Calculated properties

crystal & symmetry & system & method & remark & result \\
\hline
Al$_{2}$As$_{4}$Ba$_{2}$Ca & C2/m & - & mBJ & - & calculated minimum vertical band gap 0.831 eV \\
cubic perovskite SrFeO3 & Pm-3m & - & DFT-HSE06 & - & V/N 11.3 Å^3/atom \\
MgCdZn2TeS3 & Cm & - & PBEsol+D3(BJ) & - & hole conductivity effective mass (directional harmonic mean) 0.303 m_0 \\
barium fluorosilicate & R$\bar{3}$m & - & DFT-PBEsol & - & lattice thermal conductivity at room temperature, averaged over x, y and z 3.045 W m⁻¹ K⁻¹; κ$_{lat}$ ⊥ c at room temperature 2.460 W m⁻¹ K⁻¹; c-axis lattice thermal conductivity at room temperature 4.215 W m⁻¹ K⁻¹; isotopically pure lattice thermal conductivity κ$_{pure}$ at room temperature, averaged over x, y and z 3.060 W m⁻¹ K⁻¹ \\
magnesium telluride & R3m & - & DFT-r2SCAN & - & arithmetic mean of the Voigt and Reuss shear moduli 13.56 GPa; Young's modulus (Voigt–Reuss–Hill average) 36.33 GPa; ΔE relative to the ZB phase -0.35 meV/atom; ν (Hill average) 0.340; longitudinal wave velocity of the polycrystalline aggregate 3.868 km s⁻¹ \\
V6WSn & Pm-3 & - & DFT-r2SCAN & - & V/N 14.5 Å^3/atom \\
Nb2CN & Pmma & - & PET-OMat-S (machine-learned potential) & - & formation energy from the elements -0.77 eV per atom \\
RuTa$_{5}$ & Cmmm & - & r2SCAN+SOC & doubtful: it includes the strain energy of another functional's geometry & formation energy from the elements -0.20 eV per atom \\
CoRh & Amm2 & on the lattice of FeCo & HSE12 & doubtful: it relaxed to a cell whose proportions differ from the given one's by over 8% & net magnetization 1.65 μB/atom \\
K2Ca2IBr5 & P1 & - & DFT-r2SCAN & - & formation energy from the elements -2.23 eV per atom \\
PSTi & Immm & - & MS0 & - & formation energy from the elements -1.12 eV per atom \\
LiSbTe$_{2}$ & P4mm & - & DFT-PBEsol & - & formation energy from the elements -0.42 eV per atom \\